DFT results

When the electron-induced dipolar dissociation of gaseous InCl3(PH3) into Cl⁻ and InCl2(PH3)⁺ is calculated with CCSD(T)//ωB97X-D3(BJ) (remark: not checked against measurements), the thermochemical threshold energy at 0 K is 7.40 eV.
When the process HNC(g) + e⁻ → NH(g) + C⁺(g) + 2e⁻ (parent molecule: hydrogen isocyanide) is calculated with r²SCAN-D4//ωB97X-D3(BJ), the thermochemical threshold energy at 0 K is 20.51 eV.